Crystal  Symmetry  Case  Method  Remark  Result
a-In-Zn-O (cation ratio In:Zn = 5:1)  -  In atom (with a share of the trapped electrons; neighbours O at 2.15, 2.19, 2.25, 2.29 and 2.37 Å; nearest metal Zn at 2.88 Å; 2.88 Å from the defect) at interstitial H (charge -1; as a hydroxyl; nearest metals Zn at 2.5 Å, In at 2.7 Å, In at 2.9 Å, In at 2.9 Å and In at 3.1 Å)  HSE06 on r2SCAN geometries  such values missed their lab check, which had only other elements; a learned potential made the glass; it may ionize in a larger cell; metals trap two of the electrons, and in HSE06 such forms are almost never as stable as charge +1; includes a lasting rearrangement of the glass  QCC C_Q for In-115 -183 MHz; electric field gradient asymmetry parameter 0.46
amorphous InGaZnO_x (In/Ga/Zn molar ratio 4/1/1)  -  H atom (neighbours Zn at 1.75 Å (which has 4 O), Ga at 1.80 Å (4 O), In at 2.40 Å (4 O); nearest O at 2.52 and 2.55 Å) at an O vacancy with one H 3.5 Å away (charge 0; as H on metal; the missing O was bonded to 2 In, 1 Ga and 1 Zn; the metals nearest to the vacant site are Zn at 1.9 Å, In at 1.9 Å, Zn at 2.7 Å, In at 2.7 Å and In at 3.5 Å)  HSE06 on r2SCAN geometries  a learned potential made the glass; it may ionize in a larger cell; this form is never the stable one in HSE06  s-orbital spin population in the atom's PAW sphere 0.009 electrons
aqueous Ta-O scission with OH⁻ as the etching species (TaO(OH)₂-OTaO(OH)₂ cluster for Ta₂O₅)  -  no further explicit waters, etchant at 1 mol/L, hydrolysis  r2SCAN-D4/SMD//B3LYP-D4  this method missed its lab check; includes the metal's uptake of water; the metal may hold too few waters; with so few waters the separated reactants lie too high, so the etchant seems too reactive; forms with a further bridge, which can be much lower, were left out  ΔG(separated reactants → reactant complex) at 25 °C -129.7 kJ mol⁻¹; G(product complex) − G(separated reactants) at 25 °C -72.2 kJ mol⁻¹
cubic diamond (C)  -  platinum on a lattice site, charge -2, spin 1, about C3v symmetry, nucleus: C with 4 C at 1.54 to 1.57 Å, 2.91 Å from the atom with the most spin, mean of 6 alike  r2SCAN on HSE06 geometries  the ground state is unsure  Voronoi atomic spin population ρ 0.014 electrons
α-cristobalite SiO₂(101) slab bearing 4.9 single silanols (≡Si-OH) per square nanometer of surface  -  band of the rock of CH3 bonded to Si (mixed with the antisymmetric Si-C stretch of CH3 bonded to Si; the 2nd highest in wavenumber of 3 such; 2 modes per cell) at the reacting site before the step O-SiMe3* + AlMe2(OiPr) → O-AlMe(OiPr)* + SiMe4 (earlier: SiMe3(NMe2) binds at O-H and loses NMe2 as HNMe2), 1.6 nm² cell  GGA-PBEsol  not checked against measurements  out-of-plane IR intensity per cell 0.1 km/mol
Ru atom dissolved interstitially in amorphous Y₂O₃  -  mean over cells' lowest sites  HSE06 on r2SCAN geometries  not checked against measurements; a learned potential made the glass  (4+/3+) level relative to the valence band maximum 1.47 eV; (3+/2+) level relative to the valence band maximum 2.19 eV; (2+/+) level relative to the valence band maximum 3.32 eV; (+/0) level relative to the valence band maximum 3.41 eV
β-Si3N4  P63/m  Ge on Si's site next to Mg on Si's site, charge -1, spin 1/2, about Cs symmetry  PBEsol on HSE06 geometries  -  combined contribution of all germanium atoms to the net spin magnetisation 0.00 electrons; combined contribution of all magnesium atoms to the net spin magnetisation 0.00 electrons; combined contribution of all nitrogen atoms to the net spin magnetisation 0.99 electrons; combined contribution of all silicon atoms to the net spin magnetisation 0.01 electrons
AlN  -  hafnium incorporated on the aluminum sublattice paired with zinc incorporated on the aluminum sublattice, charge 0, atom: Hf with 4 N at 2.00 to 2.04 Å, part of the defect  r2SCAN ΔSCF  such values missed their lab check, which had only other elements; the frozen core may make Hf's shifts 10 to 20% too large  Hf 4f core-level binding energy shift relative to substitutional Hf on the Al site in charge state +1 -0.68 eV; initial-state term of ΔE_B(Hf 4f) (reference: Hf on the Al site, defect charge +1) -0.67 eV; final-state screening term in ΔE_B(Hf 4f) relative to Hf_Al(q = +1) -0.01 eV
clean Ag(100) surface after uptake of 6.0 O atoms/nm²  -  1.33 nm² cell  RPBE//r2SCAN+rVV10  r2SCAN+rVV10 missed its lab check on level shifts  work function (WF) 4.80 eV; work function change relative to the unmodified surface 0.75 eV
KTaO₃  #221  cubic perovskite structure, in tension along [111], other stresses relaxed  r²SCAN  run without spin, though a magnetic state lies lower at the highest stress; past the first instability in r2SCAN  deformation energy ΔE at 15% strain in tension 216.2 meV atom⁻¹; deformation energy ΔE at 17.5% strain in tension 288.5 meV atom⁻¹; deformation energy ΔE at 20% strain in tension 369.3 meV atom⁻¹; deformation energy ΔE at 22.5% strain in tension 458.2 meV atom⁻¹; deformation energy ΔE at 25% strain in tension 554.3 meV atom⁻¹; deformation energy ΔE at 27.5% strain in tension 657.3 meV atom⁻¹
Ti₂AlN  #194  tin diffusing by the vacancy mechanism, on Al's site, paired with a vacancy of Al  r²SCAN  -  Bader charge on Sn in the most stable configuration -1.40 e; magnetic moment of the tin atom in the minimum-energy configuration 0.01 Bohr magnetons; ground-state relaxation volume 3.7 Å³; shortest Sn–Ti interatomic distance in the most stable configuration 2.80 angstrom; shortest Sn–Al interatomic distance in the most stable configuration 2.98 angstrom
cubic Y₂O₃  #206  aluminum incorporated on the yttrium sublattice paired with germanium incorporated on the yttrium sublattice, charge -1, C1 symmetry, local vibrational mode: the 2nd highest of 3 found about its light atoms, mainly a stretch of O-Al  PBEsol at r2SCAN's lattice  its lab check passed, but had no case like this  mode frequency (harmonic) 626 cm^-1
Sn_Zn defect near the interface between amorphous Al₂O₃ and the amorphous InGaZn₄O₇ beneath it  -  1.4 Å into the amorphous InGaZn4O7 from interface 2, at a site bonded to 4 O  HSE  one site in one model; the glass itself may hold the carrier; includes a wider rearrangement of the stack; not converged with the cell's size; this method missed its lab check  defect level (+2/0) above E_V of a-InGaZn₄O₇ 2.22 eV; E_C − E_t (+2/0, a-InGaZn₄O₇) 0.25 eV; defect level (+2/0) above E_V of a-Al₂O₃ 2.37 eV; E_C − E_t (+2/0, a-Al₂O₃) 3.07 eV
an extra Ni atom in amorphous In2O3  -  charge +2, Fermi level at mid-gap, mean over cells' lowest sites  PBEsol on r2SCAN geometries  not checked against measurements; a learned potential made the glass; charge or spin leaves the guest in some cells; an electronic state is unsure; this method may prefer other sites  dissolution energy relative to bulk Ni -1.64 eV; solution energy (atomic Ni reference) -7.10 eV
Nb(110) with a terrace F density of 3.3 per nm²  -  etch step *NbF + *F → NbF2(g) (the Nb is an adatom, and takes F from the terrace), 1.23 nm² cell  RPBE//r2SCAN+rVV10  not checked against measurements  surface reaction energy before product desorption -0.49 eV
monoclinic HfO2  P21/c  F on O's site next to Lu on Hf's site, charge +1, spin 1/2, on the O site with 3 Hf at a mean 2.08 Å, about C1 symmetry, nucleus: Hf with 7 O at 2.06 to 2.18 Å, 2.13 Å from the atom with the most spin  HSE  the isotropic part lacks core polarization  A_iso(¹⁷⁷Hf) -20.5 MHz; dipolar ¹⁷⁷Hf hyperfine coupling constant T (A∥ = a_iso + 2T) 0.84 MHz
Ti-doped polar orthorhombic HfO₂ (Pca2₁) with Ti on 12.5% of cation sites  -  (111) film at +2% biaxial strain, one quasi-random Hf28Ti4O64 cell, uniform polarization reversal with the polar and spacer layers swapping roles  GGA-PBEsol  not checked against measurements  transition-state energy for polarization switching, relative to the initial polar state 29.8 meV per formula unit; energy of the switched state relative to the initial state, with the dopant sites unchanged -2.1 meV per formula unit; spontaneous polarization P_s (half the switched charge along c) 42.5 μC cm⁻²
gas-phase dissociative ionization e⁻ + BMe2Ph → BMe2 + Ph⁺ + 2 e⁻  -  -  CCSD(T)//ωB97X-D3(BJ)  not checked against measurements  thermodynamic threshold (T = 0 K) 13.24 eV
TaC  #225  gallium diffusing by the vacancy mechanism, on C's site, paired with a vacancy of C  optB86b-vdW on r2SCAN geometries  not checked against measurements  solute–vacancy binding enthalpy at 0 K (positive when the pair is bound) 0.12 eV
bilayer of GaSe-type Ga2SSe (Se-Ga-Ga-S from the bottom) on ZrS2 midway between AbC AbbA and AbC BccB stacking  -  sites lettered from the bottom, anions in capitals, strained to a common lattice  optB86b-vdW  not checked against measurements; sensitive to the choice of valence shells  energy relative to AbC AbbA stacking 21.25 meV per unit cell; distance from the top atomic plane of the lower layer to the bottom atomic plane of the upper layer 3.185 angstrom
the reactant complex of the gas-phase oxidative addition IrCp + HCl → IrHCpCl  -  triplet  PW6B95-D3(BJ)//ωB97X-D3(BJ)  not checked against measurements; strong spin-orbit coupling is left out  298 K enthalpy referenced to the isolated reactants -85.4 kJ mol⁻¹
OH-terminated α-Al₂O₃(0001) with 15.3 bridging OH nm⁻²  -  band of the Mo-F stretch of F bonded to Mo (one mode per cell) at the reacting site after the step O-H* + (O)2MoF4* → (O)3MoF3* + HF (earlier: MoF6 binds at O-H and loses F as HF, then the grafted group loses F as HF to another O-H), 1.4 nm² cell  r2SCAN+rVV10  the product may have lower forms  average length of the bonds undergoing the stretching vibration 1.875 angstrom; Cartesian force constant of the bonded pair projected onto the bond axis 20.3 eV/Å²
oxygen-vacancy–nitrogen complex near the interface of SiO₂-capped polar Al₀.₂₅Ga₀.₇₅N  -  1.0 Å into the amorphous SiO2 from interface 1, the metal face, (0001), of Al0.25Ga0.75N against SiO2  HSE  one site in one model; includes a wider rearrangement of the stack; not checked against measurements  binding energy of N relative to a free N atom (positive if bound), charge state +2 before and after binding 2.93 eV; energy gain upon attaching an isolated nitrogen atom with the electron chemical potential at the VBM of Al₀.₂₅Ga₀.₇₅N 2.93 eV; binding energy with respect to free atomic nitrogen for a mid-gap Fermi level in Al₀.₂₅Ga₀.₇₅N (positive means favourable) 4.35 eV
reaction RuCp2* → Ru(Cp)* + (Cp)* on Al-terminated RuAl(100) precovered with 14.9 Al per nm²  -  1.61 nm² cell  optB88-vdW//rev-vdW-DF2  the same calculation in rev-vdW-DF2 missed its lab check on clean surfaces' barriers; the layer is metastable; DFT didn't follow the whole path; it binds differently on the clean surface; the clean surface's value is doubtful  change in transition-state energy from the clean surface, with both energies relative to the gas -1.77 eV